Simulation summary

Task: estimate the GGA-PBEsol result for ZnAlGaO4 in Imma.
Answer: orientationally averaged electronic relative permittivity εr,∞ 3.853 and long-wavelength refractive index n∞ averaged over polarisation directions 1.963

Task: estimate the SevenNet-0 (machine-learned potential) result for MoNb6In in Pm-3.
Answer: shear modulus (VRH average) 48.65 GPa, E_Hill 132.4 GPa, stiffness matrix element C11 250.7 GPa, stiffness matrix element C12 112.3 GPa, stiffness matrix element C44 38.30 GPa and νH 0.361